| Formula | Symmetry | Theory | Result |
|---|---|---|---|
| orthorhombic ZrOF2 (zirconyl fluoride) | Pnna, no. 52 | r²SCAN | quadrupole coupling size (O) 0.743 MHz; highest NQR line (O) 0.202 MHz; field gradient Vzz (F) 4.04 ×10²¹ V/m²; field gradient's asymmetry (F) 0.43 |
| Ta4Nb2C5 | C2/m | r²SCAN | quadrupole coupling size (Nb) 32.8 MHz; highest NQR line (Nb) 5.36 MHz |
| tetragonal strontium calcium gold nitride (Sr2CaAuN) | P4/mmm, no. 123 | r²SCAN+rVV10 | quadrupole coupling size (Ca) 12.4 MHz; highest NQR line (Ca) 2.66 MHz; field gradient Vzz (N) -0.22 ×10²¹ V/m²; field gradient's asymmetry (N) 0.00; quadrupole coupling size (N) 0.110 MHz; highest NQR line (N) 0.082 MHz |
| tetragonal lanthanum cobalt germanide (LaCo2Ge2) | I4/mmm, no. 139 | r²SCAN | quadrupole coupling size (Co) 32.5 MHz; highest NQR line (Co) 6.63 MHz; field gradient Vzz (Ge) 9.76 ×10²¹ V/m²; field gradient's asymmetry (Ge) 0.08; quadrupole coupling size (Ge) 46.2 MHz; highest NQR line (Ge) 7.70 MHz |
| trigonal Ba3ScSb2O9 | P-3m1, no. 164 | r²SCAN | quadrupole coupling size (Sb) 53.3 MHz; highest NQR line (Sb) 16.0 MHz |
| hexagonal BaCaAsH | P6_3mc, no. 186 | r²SCAN+rVV10 | quadrupole coupling size (Ca) 1.94 MHz; highest NQR line (Ca) 0.416 MHz; field gradient Vzz (As) 2.43 ×10²¹ V/m²; field gradient's asymmetry (As) 0.00; quadrupole coupling size (As) 18.3 MHz; highest NQR line (As) 9.15 MHz |
| orthorhombic NbI2Br2 | Immm, no. 71 | r²SCAN+rVV10 | quadrupole coupling size (Br) 89.0 MHz; highest NQR line (Br) 44.9 MHz |
| orthorhombic GdNi(SO4)(OH)3 | Pnma, no. 62 | r²SCAN+U | quadrupole coupling size (Ni) 23.9 MHz; highest NQR line (Ni) 12.3 MHz; field gradient Vzz (S) -1.07 ×10²¹ V/m²; field gradient's asymmetry (S) 0.30; quadrupole coupling size (S) 1.79 MHz; highest NQR line (S) 0.910 MHz |
| tetragonal potassium manganese tin telluride (K2MnSnTe4) | I-42m, no. 121 | r²SCAN+rVV10 | quadrupole coupling size (Mn) 9.17 MHz; highest NQR line (Mn) 2.75 MHz; field gradient Vzz (Sn) -1.15 ×10²¹ V/m²; field gradient's asymmetry (Sn) 0.00; field gradient Vzz (Te) 48.8 ×10²¹ V/m²; field gradient's asymmetry (Te) 0.35 |
| monoclinic V-Rh-Ga compound VRh8Ga2 | C2/m, no. 12 | r²SCAN | quadrupole coupling size (Ga) 13.9 MHz; highest NQR line (Ga) 7.02 MHz |
| cubic HfV2O7 (hafnium pyrovanadate) | Pa-3, no. 205 | r²SCAN | quadrupole coupling size (V) 3.13 MHz; highest NQR line (V) 0.671 MHz |
| C8H12Cl6N4O2Re | P21/c | r²SCAN+rVV10 | quadrupole coupling size (O) 9.05 MHz; highest NQR line (O) 2.50 MHz |
| rhombohedral cesium lanthanum hafnium sulfide (Cs3La3HfS8) | R-3m, no. 166 | r²SCAN+rVV10 | quadrupole coupling size (La) 49.1 MHz; highest NQR line (La) 10.5 MHz; field gradient Vzz (Hf) 3.08 ×10²¹ V/m²; field gradient's asymmetry (Hf) 0.00; quadrupole coupling size (Hf) 251 MHz; highest NQR line (Hf) 53.8 MHz |
| monoclinic potassium lanthanum uranium sulfide (K2La2US6) | C2/m, no. 12 | r²SCAN+rVV10 | quadrupole coupling size (La) 40.9 MHz; highest NQR line (La) 8.77 MHz |
| trigonal strontium calcium chloride (SrCa2Cl6) | P-31m, no. 162 | r²SCAN+rVV10 | quadrupole coupling size (Ca) 0.453 MHz; highest NQR line (Ca) 0.097 MHz; field gradient Vzz (Cl) -4.00 ×10²¹ V/m²; field gradient's asymmetry (Cl) 0.59; quadrupole coupling size (Cl) 7.90 MHz; highest NQR line (Cl) 4.17 MHz |
| Ag6InBi | Pmm2 | r²SCAN | quadrupole coupling size (Bi) 111 MHz; highest NQR line (Bi) 18.4 MHz |